compound	space group	system	theory	result
hexagonal ScInAl	P-6m2, #187	(11-20) facet, 9.3 Å film	GGA-PBEsol	workfunction 4.1 eV
PbBiVO5	P-1	neutral V vacancy, 32-atom cell, from the pure elements	GGA-PBEsol	formation energy 12.5 eV
Zr5Ti2N7	R-3m	W substituting for Ti, 25% W	r2SCAN+SOC	N(E) within ~0.4 eV of EF 0.364 states/eV per atom
1T-HfTe2	P-3m1	sheet, 2 layers	r2SCAN+D3(BJ)	N(E) within ~0.2 eV of EF 0.168 states/eV per atom